Simulation summary

At the HSEsol level, purple plague (AuAl2) in Fm-3m shows a mean density of states in a window of roughly ±0.4 eV centred on EF of 0.260 states/eV per atom. At the PET-OMat-S (machine-learned potential) level, ordered Y3Zn0.5Cd0.5N in Pmma ((2,2) superlattice) shows a cell volume per atom of 21.7 Å³/atom. According to HSE12, ordered In0.5Ga0.5P0.5Sb0.5 in P2221 has a strong-absorption onset (α = 10 μm⁻¹) of 1.914 eV, a R(589 nm) of 34.40 %, a refractive index n (λ = 589 nm) of 3.736, an absorption index k at 589 nm of 0.591, a refractive index n (λ = 193 nm) of 1.348 and an absorption index k at 193 nm of 2.712. According to HSE06, FeGaHfIr in F-43m has a ΔEf of -0.58 eV atom⁻¹. According to PBEsol, RhAuCd2In2 in P4mm (3 + 3 superlattice) has a ΔEf of -0.15 eV atom⁻¹. According to PBEsol, ordered Hf0.5Zr0.5Ni2Si2 in Cmmm ((1,1) superlattice) has a ΔEf of -0.87 eV atom⁻¹. According to PBEsol, CuP2Zr2 in P63/mmc has a mean density of states in a window of roughly ±0.4 eV centred on EF of 0.444 states/eV per atom, a GH of 77.14 GPa, an aggregate Young's modulus Y (VRH) of 198.7 GPa, an elastic constant C11 of 265.9 GPa, an elastic constant C12 of 121.6 GPa and an elastic constant C13 of 115.8 GPa. At the PBEsol level, Ba3GeO in Pm-3m shows a cell volume per atom of 29.8 Å³/atom.